First-principles data

MnCoZn₄ (C2/m, No. 12)
functional: r²SCAN
mean atoms-in-molecules (AIM) basin volume for Mn: 12.3 Å3
mean atoms-in-molecules (AIM) basin volume for Co: 13.5 Å3
mean atoms-in-molecules (AIM) basin volume for Zn: 13.5 Å3